{"compound": "CdHg3Se3Te", "space_group": "R3m, No. 160", "method": "r²SCAN", "VRH shear modulus G [GPa]": 13.32, "modulus of elasticity (Hill average) [GPa]": 36.51, "elastic constant C11 [GPa]": 68.75, "elastic constant C12 [GPa]": 37.25, "elastic constant C13 [GPa]": 34.34, "elastic constant C33 [GPa]": 74.23}
{"compound": "Sc5PtIn4", "space_group": "P4/mmm, No. 123", "method": "PET-OMat-S (machine-learned potential)", "VRH shear modulus G [GPa]": 38.88, "modulus of elasticity (Hill average) [GPa]": 99.08, "elastic constant C11 [GPa]": 115.4, "elastic constant C12 [GPa]": 52.91, "elastic constant C13 [GPa]": 57.79, "elastic constant C33 [GPa]": 92.44}
{"compound": "AgCd2AlSe4", "space_group": "I-42m", "method": "PET-MAD-S 1.6 (machine-learned potential)", "VRH shear modulus G [GPa]": 16.48, "modulus of elasticity (Hill average) [GPa]": 44.64, "elastic constant C11 [GPa]": 65.88, "elastic constant C12 [GPa]": 44.33, "elastic constant C13 [GPa]": 44.83, "elastic constant C33 [GPa]": 61.29}
{"compound": "AgHg2AlTe4", "space_group": "I-42m", "method": "PET-MAD-S 1.6 (machine-learned potential)", "VRH shear modulus G [GPa]": 13.39, "modulus of elasticity (Hill average) [GPa]": 36.37, "elastic constant C11 [GPa]": 53.34, "elastic constant C12 [GPa]": 38.55, "elastic constant C13 [GPa]": 37.45, "elastic constant C33 [GPa]": 51.25}
{"compound": "InGaSe3", "space_group": "Cc, No. 9", "method": "PET-OMAD-S (machine-learned potential)", "VRH shear modulus G [GPa]": 15.33, "modulus of elasticity (Hill average) [GPa]": 38.61, "VRH Poisson's ratio": 0.260, "longitudinal wave velocity of the polycrystalline aggregate [km/s]": 2.985, "isotropic aggregate V_S [km/s]": 1.701, "Debye temperature from elastic constants [K]": 189.0}
{"compound": "FePd2Ni5", "space_group": "I4/mmm", "method": "MACE-MPA-0 (machine-learned potential)", "VRH shear modulus G [GPa]": 85.66, "modulus of elasticity (Hill average) [GPa]": 224.2, "elastic constant C11 [GPa]": 282.1, "elastic constant C12 [GPa]": 146.2, "elastic constant C13 [GPa]": 164.9, "elastic constant C33 [GPa]": 244.2}
{"compound": "MgYCu", "space_group": "P-62m, No. 189", "method": "PET-MAD-S 1.6 (machine-learned potential)", "VRH shear modulus G [GPa]": 24.06, "modulus of elasticity (Hill average) [GPa]": 63.12, "elastic constant C11 [GPa]": 83.67, "elastic constant C12 [GPa]": 35.98, "elastic constant C13 [GPa]": 49.25, "elastic constant C33 [GPa]": 66.94}
{"compound": "RuAg6IrPd", "space_group": "Imm2, No. 44", "method": "SevenNet-l3i5 (machine-learned potential)", "VRH shear modulus G [GPa]": 27.83, "modulus of elasticity (Hill average) [GPa]": 77.38, "maximum zone-centre vibrational frequency of the computational cell [1/cm]": 193.2, "enthalpy of mixing ΔH_mix from the Immm end members RuAg6Pd2 and RuAg6Ir2 [meV/atom]": -20.11, "VRH Poisson's ratio": 0.390, "longitudinal wave velocity of the polycrystalline aggregate [km/s]": 3.715}
{"compound": "ZrGe2O6", "space_group": "P-31m, No. 162", "method": "rigid-ion Morse (force field)", "VRH shear modulus G [GPa]": 150.5, "modulus of elasticity (Hill average) [GPa]": 379.8, "elastic constant C11 [GPa]": 485.9, "elastic constant C12 [GPa]": 173.4, "elastic constant C13 [GPa]": 175.7, "elastic constant C33 [GPa]": 385.2}
{"compound": "ZrNb3CN3", "space_group": "P3m1, No. 156", "method": "PET-OMat-S (machine-learned potential)", "VRH shear modulus G [GPa]": 145.0, "modulus of elasticity (Hill average) [GPa]": 371.6, "elastic constant C11 [GPa]": 499.2, "elastic constant C12 [GPa]": 179.4, "elastic constant C13 [GPa]": 165.6, "elastic constant C33 [GPa]": 533.3}
{"compound": "MnPt4Co4", "space_group": "I4/mmm, No. 139", "method": "SevenNet-0 (machine-learned potential)", "VRH shear modulus G [GPa]": 53.48, "modulus of elasticity (Hill average) [GPa]": 146.6, "elastic constant C11 [GPa]": 301.5, "elastic constant C12 [GPa]": 114.6, "elastic constant C13 [GPa]": 159.7, "elastic constant C33 [GPa]": 227.0}
{"compound": "TiWN", "space_group": "I41md, No. 109", "method": "PET-MAD-S 1.6 (machine-learned potential)", "VRH shear modulus G [GPa]": 85.69, "modulus of elasticity (Hill average) [GPa]": 229.9, "elastic constant C11 [GPa]": 456.2, "elastic constant C12 [GPa]": 165.5, "elastic constant C13 [GPa]": 212.2, "elastic constant C33 [GPa]": 228.0}
{"compound": "MoCrP4", "space_group": "Cm, No. 8", "method": "PET-OMat-S (machine-learned potential)", "VRH shear modulus G [GPa]": 104.5, "modulus of elasticity (Hill average) [GPa]": 256.9, "maximum zone-centre vibrational frequency of the computational cell [1/cm]": 463.5, "VRH Poisson's ratio": 0.230, "longitudinal wave velocity of the polycrystalline aggregate [km/s]": 7.367, "isotropic aggregate V_S [km/s]": 4.365}
{"compound": "ZnHg5Te6", "space_group": "P31m, No. 157", "method": "Stillinger-Weber (force field)", "VRH shear modulus G [GPa]": 15.30, "modulus of elasticity (Hill average) [GPa]": 41.12, "maximum zone-centre vibrational frequency of the computational cell [1/cm]": 249.8, "enthalpy of mixing ΔH_mix from the P63mc end members ZnTe and HgTe [meV/atom]": 2.998, "VRH Poisson's ratio": 0.344, "longitudinal wave velocity of the polycrystalline aggregate [km/s]": 2.881}
{"compound": "La3Pd2Ge4", "space_group": "C2/m, No. 12", "method": "PET-MAD-S 1.6 (machine-learned potential)", "VRH shear modulus G [GPa]": 34.45, "modulus of elasticity (Hill average) [GPa]": 89.33, "maximum zone-centre vibrational frequency of the computational cell [1/cm]": 216.2, "VRH Poisson's ratio": 0.296, "longitudinal wave velocity of the polycrystalline aggregate [km/s]": 4.020, "isotropic aggregate V_S [km/s]": 2.162}
{"compound": "Sc3RhAl3Si2", "space_group": "P-62m, No. 189", "method": "SevenNet-l3i5 (machine-learned potential)", "VRH shear modulus G [GPa]": 43.67, "modulus of elasticity (Hill average) [GPa]": 115.8, "elastic constant C11 [GPa]": 161.4, "elastic constant C12 [GPa]": 85.05, "elastic constant C13 [GPa]": 87.67, "elastic constant C33 [GPa]": 155.2}
{"compound": "Sr3Sc2O5Te", "space_group": "P4/mmm", "method": "GGA-PBEsol", "VRH shear modulus G [GPa]": 47.76, "modulus of elasticity (Hill average) [GPa]": 121.4, "elastic constant C11 [GPa]": 174.1, "elastic constant C12 [GPa]": 98.23}
{"compound": "Hf2SiGeO8", "space_group": "I-4m2, No. 119", "method": "SOGGA", "VRH shear modulus G [GPa]": 100.3, "modulus of elasticity (Hill average) [GPa]": 262.4, "elastic constant C11 [GPa]": 411.6, "elastic constant C12 [GPa]": 82.51, "elastic constant C13 [GPa]": 150.0, "elastic constant C33 [GPa]": 478.2}
{"compound": "LiScPdGe", "space_group": "F-43m, No. 216", "method": "GGA-PBEsol", "VRH shear modulus G [GPa]": 55.13, "modulus of elasticity (Hill average) [GPa]": 141.7, "elastic constant C11 [GPa]": 146.1, "elastic constant C12 [GPa]": 92.26}
{"compound": "SrYO4", "space_group": "C2/m, No. 12", "method": "SevenNet-l3i5 (machine-learned potential)", "VRH shear modulus G [GPa]": 27.54, "modulus of elasticity (Hill average) [GPa]": 72.74, "maximum zone-centre vibrational frequency of the computational cell [1/cm]": 1051, "VRH Poisson's ratio": 0.321, "longitudinal wave velocity of the polycrystalline aggregate [km/s]": 4.900, "isotropic aggregate V_S [km/s]": 2.518}
{"compound": "RbInP", "space_group": "C2/m", "method": "MACE-MPA-0 (machine-learned potential)", "VRH shear modulus G [GPa]": 10.02, "modulus of elasticity (Hill average) [GPa]": 26.39, "VRH Poisson's ratio": 0.317, "longitudinal wave velocity of the polycrystalline aggregate [km/s]": 2.972, "isotropic aggregate V_S [km/s]": 1.540, "Debye temperature from elastic constants [K]": 164.6}
{"compound": "ScVSb", "space_group": "Pnma, No. 62", "method": "MACE-MPA-0 (machine-learned potential)", "VRH shear modulus G [GPa]": 35.96, "modulus of elasticity (Hill average) [GPa]": 94.93, "VRH Poisson's ratio": 0.320, "longitudinal wave velocity of the polycrystalline aggregate [km/s]": 4.695, "isotropic aggregate V_S [km/s]": 2.416, "Debye temperature from elastic constants [K]": 299.0}
{"compound": "Zn3CdSSe2Te", "space_group": "Pm, No. 6", "method": "PET-OMAD-S (machine-learned potential)", "VRH shear modulus G [GPa]": 22.61, "modulus of elasticity (Hill average) [GPa]": 59.91, "maximum zone-centre vibrational frequency of the computational cell [1/cm]": 272.0, "enthalpy of mixing ΔH_mix from the Amm2 end members Cd4SSe2Te and Zn4SSe2Te [meV/atom]": 16.52, "VRH Poisson's ratio": 0.325, "longitudinal wave velocity of the polycrystalline aggregate [km/s]": 4.037}
{"compound": "Cu4Sn3Pb5", "space_group": "P-43m, No. 215", "method": "GGA-PBEsol", "VRH shear modulus G [GPa]": 13.80, "modulus of elasticity (Hill average) [GPa]": 38.56, "maximum zone-centre vibrational frequency of the computational cell [1/cm]": 137.6, "VRH Poisson's ratio": 0.397, "longitudinal wave velocity of the polycrystalline aggregate [km/s]": 2.893, "isotropic aggregate V_S [km/s]": 1.194}